Computed values

compound & space group & theory & formation enthalpy [eV per atom] \\
\hline
LiAgAl$_{2}$S$_{4}$ & I$\bar{4}$2m, no. 121 & LAK & -1.24 \\
Y$_{2}$InSn & Amm2, no. 38 & PET-OMAD-S (machine-learned potential) & -0.71 \\